First-principles data

Within r²SCAN, Ta$_8$Ga (space group #139) is found to have a cell volume per atom of 17.7 Å³/atom.
CdHg5Se3Te3 (space group P3m1) was studied in r²SCAN, where its cell volume per atom equals 32.5 Å³/atom.
Within TM, Li$_4$HgN$_2$ (space group #166) is found to have an enthalpy of formation of -0.29 eV per atom.
Within r²SCAN, BeHg$_4$SSe$_4$ (space group #160) is found to have an enthalpy of formation of -0.31 eV per atom.
SnTi$_3$C$_2$Ge$_2$ (space group #25) was studied in optB88-vdW, where its calculated band gap equals 0.00 eV.
Within BEEF-vdW, Mg$_3$SnTe$_4$ (space group #166) is found to have an average DOS within approximately ±0.2 eV of the Fermi level of 0.041 states/eV per atom.
Within vdW-DF-cx, CsKAgSb (space group P21/m) (-3.6% biaxial strain in the (001) plane) is found to have a strain energy of 6.749 meV atom⁻¹ and a mean in-plane stress σ$_∥$ (positive = tensile) of -0.820 GPa.
Rb$_4$RuO$_4$ (space group #12) (under +1.12% shear between [100] and [010]) was studied in r²SCAN, where its largest local spin magnetic moment μ$_{spin}$ equals 1.129 μ_B, its strain energy equals 0.068 meV atom⁻¹ and its shear stress τ equals 0.092 GPa.
Within GGA-PBEsol, Sr$_2$SiO$_4$ (strontium orthosilicate) (space group #70) is found to have a conduction-band effective mass of 0.42 m_e.
Within HSE06, ZnGa$_2$ (space group #225) is found to have a calculated band gap of 0.00 eV.
Within GGA-PBEsol, CsAlSe2 (space group Ama2) is found to have a maximum zone-centre vibrational frequency of the computational cell of 437.9 cm-1.
ordered MgS$_{0.5}$Te$_{0.5}$ (space group #156) (+1.5% equibiaxial strain in (0001)) was studied in GGA-PBEsol, where its lowest ω$_{opt}$(Γ) (< 0 if imaginary) equals 62.56 cm-1.
Within r²SCAN+D4, CsBaCO$_3$F (space group #187) is found to have a cell volume per atom of 19.7 Å³/atom.
Within r²SCAN+SOC, Ti$_3$NbC (space group #221) is found to have a cell volume per atom of 15.0 Å³/atom.
Within rVV10, GaSeI (space group C2/m) is found to have a hole effective mass (harmonic mean over directions) of 0.429 m_e, a Hill-averaged shear modulus G$_H$ of 8.94 GPa, a VRH Young's modulus of 23.11 GPa and an isotropic Poisson ratio (VRH) of 0.293.
CaCdHgF$_6$ (space group #44) was studied in SevenNet-l3i5 (machine-learned potential), where its Hill-averaged shear modulus G$_H$ equals 25.31 GPa, its VRH Young's modulus equals 69.59 GPa, its isotropic Poisson ratio (VRH) equals 0.375, its polycrystalline longitudinal sound velocity equals 4.581 km/s, its transverse elastic wave velocity in the polycrystal equals 2.051 km/s and its Debye temperature from elastic constants equals 283.7 K.
HgZn2SeTe2 (space group P2) was studied in WC, where its average DOS within approximately ±0.4 eV of the Fermi level equals 0.059 states/eV per atom.
In5GaAsPSb4 (space group Cm) (-0.5% uniaxial strain along [100]) was studied in r²SCAN, where its unit-cell parameter a equals 19.27 angstrom, its unit-cell edge length b equals 4.464 angstrom, its cell length c equals 8.952 angstrom, its crystal density equals 5.481 g/cm3, its nearest-neighbor distance averaged over all atoms equals 2.645 angstrom and its minimum first-shell distance around Sb equals 2.655 angstrom.
Within HISS, Sc$_2$SeP (space group #166) is found to have a lowest ω$_{opt}$(Γ) (< 0 if imaginary) of 170.9 cm-1.
ordered KVBr$_{2.5}$Cl$_{0.5}$ (space group #38) was studied in r²SCAN (remark: not the ground state), where its largest local spin magnetic moment μ$_{spin}$ equals 2.614 μ_B.
RhCu$_2$Al (space group #216) was studied in GGA-PBEsol (remark: without LO-TO splitting), where its highest phonon wavenumber at q = 0 (without LO–TO splitting) equals 306 cm-1.
CaNiSi$_2$ (space group #194) was studied in r²SCAN+rVV10, where its average DOS within approximately ±0.2 eV of the Fermi level equals 0.295 states/eV per atom.
ordered Na$_{0.5}$Cs$_{0.5}$BaCl$_3$ (space group #146) was studied in GGA-PBEsol, where its enthalpy of formation equals -2.29 eV per atom.
Ni$_2$AuZn$_3$ (space group #123) was studied in OFR2, where its enthalpy of formation equals -0.22 eV per atom.